{"formula": "Na5V3F14", "sg": "Cccm, No. 66", "xc": "r2SCAN+U", "density-of-states mass of conduction electrons [mₑ]": 23, "300 K effective density of conduction-band states N_C [per cm³]": 2.8e+21, "energy distance to the next-lowest conduction band with the same spin orientation [eV]": 0.00, "m*_DOS,h [mₑ]": 24, "effective density of states for holes at room temperature [per cm³]": 3e+21, "energy separation to the next valence band of the same spin [eV]": 0.00}